| crystal | symmetry | case | method | remark | result | lab value |
|---|---|---|---|---|---|---|
| ordered In0.25Al0.75 | Pmmm, No. 47 | (110) surface plane, film thickness 7.2 Å | DFT-LDA | doubtful: it includes the strain energy of another functional's geometry | surface formation energy 0.73 J/m^2 | - |
| HgZnSe2O8 | Pm, No. 6 | - | SevenNet-l3i5 (machine-learned potential) | - | atomic volume 13.9 A^3/atom | - |
| fcc Ti | - | (001) surface plane, film thickness 14.2 Å | revPBE | - | calculated energy band gap 0.00 eV | bulk Ti (P63/mmc): band gap 0 eV (a metal, no gap) |
| TiSnS2Se2 | Pm | - | PBE+D3(BJ) | - | formation energy per atom -0.78 eV per atom | - |
| Ca2NF | R-3m, No. 166 | - | HSE06@PBE | - | calculated widest gap in the density of states around EF 2.993 eV; calculated gap between the highest occupied and lowest unoccupied levels 2.993 eV | - |
| TiVSi4 | Amm2, No. 38 | (010) surface plane, film thickness 5.1 Å | MACE-MPA-0 (machine-learned potential) | - | surface formation energy 1.91 J/m^2 | - |
| HfSi4C5 | I-4, No. 82 | (100) surface plane, film thickness 10.6 Å | GGA-PBEsol | - | surface formation energy 3.67 J/m^2 | - |
| TaNb2C3 | Immm, No. 71 | (010) surface plane, film thickness 6.7 Å | r2SCAN meta-GGA | - | workfunction 3.47 eV | - |
| ordered Mg0.4Zn0.6S | R3m, No. 160 | - | GGA-PBEsol | - | formation energy per atom -1.05 eV per atom | - |
| ordered AlP0.5As0.5 | R3m, No. 160 | (11-20) surface plane, film thickness 9.9 Å | HSEsol | - | calculated energy band gap 1.50 eV | - |
| Al5InN6 | C2/m, No. 12 | (010) surface plane, film thickness 8.9 Å | GGA-PBEsol | - | electron affinity (EA) 4.24 eV | - |
| NaBiSSe | R3m | (11-20) surface, 6.1 Å film | PET-MAD-S 1.6 (machine-learned potential) | - | surface formation energy 0.60 J/m^2 | - |
| In2GaPAs2 | P3m1, No. 156 | (11-20) surface plane, film thickness 6.2 Å | DFT-LDA | doubtful: it includes the strain energy of another functional's geometry | surface formation energy 0.75 J/m^2 | - |
| ordered In0.75Ga0.25S | P3m1, No. 156 | - | HSE06@PBE | - | calculated widest gap in the density of states around EF 1.568 eV; calculated gap between the highest occupied and lowest unoccupied levels 1.568 eV | - |
| LaRu2Si2 | I4/mmm, No. 139 | neutral vacancy on the La sublattice (V(La)), 25-atom host supercell | rev-vdW-DF2 | - | DOS near EF (about ±0.4 eV) 0.503 states/eV per atom | - |
| PbSn4 | I-4m2 | (100) surface, 4.7 Å film | GGA-PBEsol | - | surface formation energy 0.42 J/m^2 | - |
| CoFe | P21/m, No. 11 | (010) surface plane, film thickness 16.0 Å | PW91 | - | magnetic moment 2.19 μ_B/atom | - |
| ordered Ge0.4Si0.6 | P-1, No. 2 | Sb at the Si position (Sb(Si)) (next to 3 Ge and 1 Si), 1 of 18 replaced | optB88-vdW | doubtful: it includes the strain energy of another functional's geometry | energy of substitution 1.10 eV | - |
| Al2O3 | R-3, No. 148 | (11-20) surface plane, film thickness 9.7 Å | SevenNet-l3i5 (machine-learned potential) | - | surface formation energy 1.62 J/m^2 | Al2O3 (phase not stated): mean surface energy 0.9 J/m² |
| ilmenite-type ZnSnO3 | - | (0001) surface plane, film thickness 19.1 Å | DFT-LDA | - | ionization energy 7.26 eV | - |
| rhombohedral Al4C3 | - | (11-20) surface plane, film thickness 5.0 Å | GGA-PBE | - | electron affinity (EA) 4.30 eV | - |
| C54 TiGe2 | Fddd | (100) surface, 3.7 Å film | DFT-LDA | - | DOS near EF (about ±0.2 eV) 0.761 states/eV per atom | - |
| ordered GeS0.5Te0.5 | Cm, No. 8 | - | MACE-MPA-0 (machine-learned potential) | - | atomic volume 24.8 A^3/atom | - |
| Re2C | P63/mmc, No. 194 | neutral vacancy on the Re sublattice (V(Re)), supercell of 24 atoms, under carbon-rich conditions | MACE-MPA-0 (machine-learned potential) | - | E_form 3.32 eV | - |